MgHfRhIr in F-43m, No. 216 | r2SCAN | ε′(633 nm): -6.3 | ε2 at 633 nm: 11